Relaxed structures from a DFT study of these cases:
- the reaction Ti(SCH3)3* + CH3SH(g) → Ti(SCH3)4* + H* (on O) at a top Ti atom (originally bonded to 5 O) on bare rutile TiO2(110)
- the reaction Ti(SCH3)4* + 4 H* (on O) → Ti vacancy holding 4 H + Ti(SCH3)4(g) at a top Ti atom (originally bonded to 5 O) on bare rutile TiO2(110)
- the reaction Ti* + 4 CH3SH(g) → Ti vacancy holding 4 H + Ti(SCH3)4(g) at a top Ti atom (originally bonded to 5 O) on bare rutile TiO2(110)
- the etch reaction TiO2(s) + 4 CH3SH(g) → Ti(SCH3)4(g) + 2 H2O(g) of bulk TiO2 (P42/mnm)
- a top Ti atom (originally bonded to 5 O) carrying 3 SCH3 (the surface has 3 H on its O atoms) on bare rutile TiO2(110)
- a top Ti atom (originally bonded to 5 O) carrying 4 SCH3 (the surface has 4 H on its O atoms) on bare rutile TiO2(110)

They can include metastable forms and reference structures, such as a clean host or a free molecule. Learned potentials proposed many of the starting structures, and made any amorphous part.

A slab (4 C, 28 H, 78 O, 4 S and 36 Ti atoms), relaxed in r2SCAN+rVV10 with the first 54 atoms held:
150
Lattice="10.9719 0 0 3.3121 10.4601 0 0 0 30" pbc="T T F"
H 0.693 0.504 6
H 3.074 2.247 6
H 5.455 3.991 6
H 7.835 5.734 6
H 10.216 7.477 6
H 12.597 9.221 6
H 6.201 1.511 6.433
O 2.484 1.582 6.391
O 4.865 3.325 6.391
H 8.581 3.255 6.433
H 10.962 4.998 6.433
O 7.245 5.068 6.391
H 2.371 6.741 6.433
O 9.626 6.812 6.391
H 4.751 8.485 6.433
O 12.007 8.555 6.391
H 7.132 10.228 6.433
O 3.415 10.299 6.391
O 6.676 0.872 7.001
O 9.057 2.615 7.001
O 11.438 4.358 7.001
O 2.846 6.102 7.001
O 5.227 7.845 7.001
O 7.608 9.588 7.001
Ti 0 0 8.27
Ti 5.486 0 8.27
O 9.032 0.152 8.27
O 4.321 1.591 8.27
Ti 2.381 1.743 8.27
Ti 7.867 1.743 8.27
O 11.413 1.895 8.27
O 6.701 3.335 8.27
Ti 4.761 3.487 8.27
Ti 10.247 3.487 8.27
O 2.821 3.639 8.27
O 9.082 5.078 8.27
Ti 1.656 5.23 8.27
Ti 7.142 5.23 8.27
O 5.202 5.382 8.27
O 11.463 6.821 8.27
Ti 4.037 6.973 8.27
Ti 9.523 6.973 8.27
O 7.583 7.125 8.27
O 2.871 8.565 8.27
Ti 6.417 8.717 8.27
Ti 11.903 8.717 8.27
O 9.963 8.869 8.27
O 5.252 10.308 8.27
O 6.676 0.872 9.538
O 9.057 2.615 9.538
O 11.438 4.358 9.538
O 2.846 6.102 9.538
O 5.227 7.845 9.538
O 7.608 9.588 9.538
O 2.436 1.756 10.28
O 4.766 3.454 10.297
O 7.167 5.225 10.286
O 9.545 6.963 10.308
O 11.905 8.691 10.29
O 3.334 10.436 10.26
Ti 8.335 6.073 11.442
Ti 13.1 9.583 11.383
O 8.643 0.71 11.518
Ti 1.295 0.942 11.461
Ti 6.689 0.866 11.533
O 11.006 2.459 11.516
O 7.143 2.753 11.536
Ti 5.864 4.276 11.486
O 4.803 5.946 11.509
O 7.192 7.684 11.535
Ti 5.21 7.817 11.517
O 3.312 8.007 11.54
O 9.567 9.423 11.534
O 5.693 9.717 11.541
O 4.767 0.999 11.595
O 2.412 4.204 11.579
Ti 11.437 4.337 11.596
O 9.506 4.506 11.561
Ti 2.839 6.08 11.641
O 11.883 6.248 11.556
Ti 10.695 7.813 11.599
Ti 7.603 9.557 11.563
Ti 9.063 2.599 11.655
Ti 3.568 2.592 11.756
O 0.007 0.015 12.77
O 2.371 1.679 12.79
O 4.813 3.496 12.847
O 7.163 5.222 12.816
O 11.917 8.725 12.835
O 9.538 6.99 12.884
O 6.782 0.861 13.5
O 11.41 4.329 13.531
O 2.865 6.146 13.512
O 5.258 7.758 13.493
O 9.079 2.603 13.553
O 7.638 9.539 13.566
H 2.443 0.47 14.284
Ti 3.315 10.449 14.523
Ti 5.518 0.098 14.581
Ti 7.118 5.159 14.583
Ti 11.996 8.665 14.69
O 2.895 3.765 14.816
Ti 1.661 5.07 14.818
Ti 9.559 6.926 14.825
Ti 6.339 8.528 14.799
O 2.935 8.601 14.816
O 5.296 10.241 14.808
O 9.132 0.148 14.852
O 4.537 1.557 14.915
H 1.354 2.116 14.944
O 6.761 3.351 14.934
O 5.265 5.395 14.92
Ti 4.099 6.887 14.873
O 11.482 6.861 14.872
O 7.612 7.1 14.94
Ti 7.974 1.817 14.951
O 11.396 1.846 15.018
Ti 10.258 3.533 15.031
O 9.042 5.093 14.962
O 10.019 8.897 15.045
Ti 4.671 3.379 15.081
O 5.177 7.86 16.004
O 9.081 2.596 16.113
O 11.474 4.364 16.055
O 6.84 0.704 16.158
O 2.839 6.117 16.16
H 2.353 6.747 16.725
S 7.616 9.588 16.786
H 2.608 0.79 16.949
O 4.674 3.558 16.895
Ti 10.017 9.644 17.147
H 9.785 0.52 17.247
H 4.146 4.283 17.253
S 12.242 8.694 17.349
H 3.424 9.729 17.308
S 9.663 7.057 17.359
C 3.5 0.57 17.532
H 4.17 1.426 17.52
H 7.227 6.992 17.494
H 8.001 5.385 17.676
C 13.417 10.038 17.69
C 8.057 6.445 17.939
H 3.241 0.3 18.554
H 13.486 10.159 18.771
H 8.016 6.532 19.024
S 6.653 0.084 19.251
H 10.946 8.474 20.046
H 9.195 8.518 20.336
C 10.113 9.102 20.357
H 10.28 9.476 21.365

A molecule (4 C, 12 H, 4 S and 1 Ti atoms), relaxed in r2SCAN+rVV10:
21
pbc="F F F"
Ti 0.702 0.425 0.294
S -1.593 0.278 0.088
C -1.922 -1.123 -1.035
H -1.499 -2.043 -0.641
H -1.506 -0.925 -2.021
H -3.003 -1.229 -1.111
S 1.5 -0.926 1.942
C 0.465 -2.416 1.716
H 0.453 -2.723 0.671
H 0.908 -3.213 2.31
H -0.549 -2.222 2.058
S 1.479 2.514 0.66
C 0.171 2.62 1.932
H -0.583 3.342 1.628
H -0.335 1.657 2.104
H 0.624 2.907 2.879
S 1.685 -0.399 -1.575
C 0.869 0.707 -2.786
H 0.48 0.095 -3.598
H 0.048 1.267 -2.337
H 1.606 1.405 -3.175

A molecule (4 C, 12 H, 4 S and 1 Ti atoms), relaxed in r2SCAN+rVV10:
21
pbc="F F F"
Ti -0.118 0.482 -0.483
S -0.515 0.744 -2.7
C 1.063 1.666 -2.698
H 0.879 2.724 -2.868
H 1.708 1.253 -3.47
H 1.614 1.569 -1.748
S -2.104 -0.194 0.412
C -1.772 -1.393 1.746
H -1.253 -0.906 2.569
H -2.734 -1.764 2.096
H -1.167 -2.216 1.374
S 1.352 -1.218 -0.103
C 0.645 -2.526 -1.169
H 1.007 -3.484 -0.796
H -0.443 -2.513 -1.138
H 0.977 -2.383 -2.195
S 0.72 2.276 0.669
C 0.117 2.004 2.37
H 0.596 2.744 3.008
H -0.963 2.125 2.406
H 0.391 1.01 2.718
